First-principles data

According to HSE06, monoclinic La₆GeSe₅(010) (space group C2/m, #12) (12.8 Å thick) (remark: doubtful: it includes the strain energy of another functional's geometry) has an E_surf of 0.8 J/m².
According to HSE06, Ca2Pb4Te2Se3S (space group Pmmm) has a cell volume per atom of 30 Å³ per atom.
According to HSE06, tetragonal La₄Cu₂O(100) (space group I4/mmm, #139) (7.4 Å thick) (remark: doubtful: it includes the strain energy of another functional's geometry) has an E_surf of 0.9 J/m².
According to PET-OMAD-S (machine-learned potential), a neutral Se vacancy (site 1 of 4) in Zn2SSe (space group Cm) (32-atom cell, from the pure elements) has a ΔE_f of 3.2 eV.
At the HSE06 level, Zr substituting for Sc in orthorhombic MgScCrS₄ (space group Imma, #74) (substituted fraction x = 1/4) (remark: doubtful: the moment doesn't fit the electron count, so bands are partly filled on this k-mesh) shows a calculated width of the largest electronic gap close to E_F of 2.068 eV, a calculated energy of the lowest unoccupied state relative to the highest occupied state of 0.000 eV, a net spin magnetic moment per cell of 12.5 μB and a maximum local spin moment of 3.131 μB.
According to EAM (force field), rhombohedral Ag₃Cu₂Al₂ (space group R3m, #160) (remark: without LO-TO splitting) has a highest-frequency Γ mode without LO–TO splitting of 266 1/cm.
At the HSE06 level, Ag substituting for Tl in orthorhombic Li₂Tl (space group Cmcm, #63) (substituted fraction x = 1/12) shows a substitution energy E_sub of 0.3 eV.
At the vdW-DF-cx level, rhombohedral La₄N₂O(112̄0) (space group R3̄m, #166) (5.4 Å thick) shows a D(E) averaged from about 0.2 eV below to about 0.2 eV above E_F of 0.751 states/eV per atom.
At the r2SCAN level, a neutral Al-on-Ta antisite in TaAl7 (space group Fm-3m) (64-atom cell, Al-rich) (remark: doubtful) shows a ΔE_f of -0.5 eV.
According to SCAN, orthorhombic Sr₂HgAsSb(110) (space group Cmc2₁, #36) (8.8 Å thick) (remark: doubtful: it includes the strain energy of another functional's geometry) has an E_surf of 0.7 J/m².
According to HSE12s, a (010) film of InAuZrTe3 (about 8 Å thick (on the ordered crystal's own axes), with Hg for the outermost In) has a D(E) averaged from about 0.2 eV below to about 0.2 eV above E_F of 0.483 states/eV per atom.
At the HSE06 level, tetragonal Ti₂WAl(110) (space group P4/mmm, #123) (9.1 Å thick) shows a D(E) averaged from about 0.2 eV below to about 0.2 eV above E_F of 0.655 states/eV per atom.
According to r2SCAN, tetragonal MgCdHg₂S₄ (space group I4̄2m, #121) has a bulk modulus of 59 GPa.
At the r2SCAN+D3(BJ) level, a sheet of monoclinic Sb₄S₂SeTe₃ (space group Cm, #8) (number of layers: 2) (remark: doubtful) shows a valence band maximum below the vacuum level of 5.9 eV.
According to optB88-vdW, rhombohedral HfZr₂NbN₄(112̄0) (space group R3̄m, #166) (8.0 Å thick) has a D(E) averaged from about 0.2 eV below to about 0.2 eV above E_F of 0.575 states/eV per atom.
According to PBEsol, tetragonal BaAuIn₂Ge (space group I4mm, #107) has a lowest zone-center optical phonon frequency (negative if imaginary) of 58.26 1/cm.